DFT results

compound & symmetry & theory & maximum altermagnetic spin splitting [eV] & average altermagnetic (AM) splitting of opposite-spin bands [eV] & stabilization energy of the best altermagnetic state over the best non-altermagnetic state [meV per magnetic atom] \\
\hline
CaGd2O4 & Fd-3m & DFT-r2SCAN & 0.30 & 0.043 & 0.0 \\
monoclinic SrLaZnRuO6 & P2_1 & DFT-r2SCAN & 0.09 & 0.016 & -0.1 \\
orthorhombic BaCoN & Pnma & DFT-r2SCAN & 0.04 & 0.004 & 1.6 \\